r²SCAN+rVV10 gives Hf3Ge3N4O6 in Amm2 (remark: doubtful: the cell and its end members may not have kept one structure) a mixing enthalpy with respect to Cmcm Hf₃N₂O₃ and Cmcm Ge₃N₂O₃ of 110.5 meV atom⁻¹.